DFT results

| Crystal | Space group | Theory | Magnetic moment [μ_B/atom] |
|---|---|---|---|
| UCrBiO6 | P-31c, no. 163 | r2SCAN+U | 0.00 |
| WTaCoO6 | P42nm, no. 102 | r2SCAN+U | 0.00 |
| RuSr3O6 | P21/c, no. 14 | DFT (r2SCAN) | 0.20 |
| CuC5NH5Cl3 | P-1, no. 2 | r2SCAN+rVV10 | 0.00 |